Formula & Case & Method & Remark & Mean ICOHP of the intact back bonds to Mg before the modification (lifted surface O bonded to 1 H of the added atoms) [eV] & Mean ICOHP of the intact back bonds to Mg after the modification (lifted surface O bonded to 1 H of the added atoms) [eV] \\
\hline
initially bare MgO(100), after adsorbing 5.7 HF per nm² & 1.41 nm² cell & r²SCAN+rVV10 & a rebuilt layer, which a real surface needn't reach; from a provisional projection & -1.41 & -1.51 \\